Computed values

When CaMn₂P₂ (space group I4/mmm, No. 139) (ferromagnetic configuration) is calculated with DFT (PBEsol), the cell length a is 3.812 Å, the cell length c is 9.885 Å, the mass density is 4.900 g cm⁻³ and the mean nearest-neighbor separation is 2.382 Å.